crystal, symmetry, case, theory, remark, isotropic hyperfine constant a(²⁹Si) [MHz], axial component b of the ²⁹Si hyperfine tensor (A∥ = a + 2b) [MHz]
4H-SiC, P63mc, "vanadium (V, which isn't a vacancy) on Si's site next to interstitial C, 4H polytype, charge +2, spin 1/2, on the quasi-cubic site of Si, about Cs symmetry, nucleus: Si with 4 C at 1.86 to 1.92 Å, 3.55 Å from the atom with the most spin, mean of 2 alike", hybrid DFT (HSE06), the isotropic part lacks core polarization, -55.3, -6.14